Calculated properties

crystal, symmetry, system, functional, result
hexagonal In3PtPd2Ti3, P-62m, -, PBEsol+DMFT, maximum dynamically screened moment of a d shell in the paramagnetic state 0.443 μB; largest instantaneous d-shell magnetic moment 1.687 μB; m*/m_band 1.490
tetragonal Fe3PdPt, I4mm, -, PBEsol+DMFT, maximum dynamically screened moment of a d shell in the paramagnetic state 2.442 μB; largest instantaneous d-shell magnetic moment 2.712 μB
orthorhombic Sn4LiNiLa2, Amm2, -, PBEsol+DMFT, maximum dynamically screened moment of a d shell in the paramagnetic state 0.054 μB; largest instantaneous d-shell magnetic moment 0.946 μB; m*/m_band 1.086
trigonal Al2CrTa3C2, P3m1, +1% (0001) biaxial strain, PBEsol+DMFT, maximum dynamically screened moment of a d shell in the paramagnetic state 0.404 μB; largest instantaneous d-shell magnetic moment 2.002 μB; m*/m_band 1.191
tetragonal Ti4O5, I4/m, +2% (100) biaxial strain, PBEsol+DMFT, maximum dynamically screened moment of a d shell in the paramagnetic state 0.225 μB; largest instantaneous d-shell magnetic moment 1.447 μB; m*/m_band 1.378
PdNb2S6, C2/m, -, PBEsol+DMFT, maximum dynamically screened moment of a d shell in the paramagnetic state 0.081 μB; largest instantaneous d-shell magnetic moment 1.644 μB; m*/m_band 1.053
orthorhombic Ni4YLaSi4, Cmmm, -, PBEsol+DMFT, maximum dynamically screened moment of a d shell in the paramagnetic state 0.077 μB; largest instantaneous d-shell magnetic moment 0.989 μB; m*/m_band 1.187
cubic CoMo, Pm-3m, same cell size and shape as TiCo, PBEsol+DMFT, maximum dynamically screened moment of a d shell in the paramagnetic state 0.972 μB; largest instantaneous d-shell magnetic moment 1.825 μB; m*/m_band 2.280
MgTiZn, P4/nmm, -, PBEsol+DMFT, maximum dynamically screened moment of a d shell in the paramagnetic state 0.218 μB; largest instantaneous d-shell magnetic moment 1.722 μB; m*/m_band 1.194
tetragonal Rh3Pt12Co, P4/mmm, -, PBEsol+DMFT, maximum dynamically screened moment of a d shell in the paramagnetic state 1.735 μB; largest instantaneous d-shell magnetic moment 1.968 μB
hexagonal Nb3Ta4, P6/mmm, -, PBEsol+DMFT, maximum dynamically screened moment of a d shell in the paramagnetic state 0.036 μB; largest instantaneous d-shell magnetic moment 1.721 μB; m*/m_band 1.030
tetragonal RuCaO4, I41/amd, -, PBEsol+DMFT, maximum dynamically screened moment of a d shell in the paramagnetic state 1.258 μB; largest instantaneous d-shell magnetic moment 1.947 μB
orthorhombic Sn2PdNiO8, Imm2, -, PBEsol+DMFT, maximum dynamically screened moment of a d shell in the paramagnetic state 0.044 μB; largest instantaneous d-shell magnetic moment 1.197 μB
Heusler Co2MnSi, -, -1.2% (001) biaxial strain, PBEsol+DMFT, maximum dynamically screened moment of a d shell in the paramagnetic state 3.234 μB; largest instantaneous d-shell magnetic moment 3.446 μB
cubic InCr, Fd-3m, -, PBEsol+DMFT, maximum dynamically screened moment of a d shell in the paramagnetic state 4.416 μB; largest instantaneous d-shell magnetic moment 4.491 μB
trigonal CuSrO6I, P-31m, -, PBEsol+DMFT, maximum dynamically screened moment of a d shell in the paramagnetic state 0.141 μB; largest instantaneous d-shell magnetic moment 0.894 μB; m*/m_band 1.072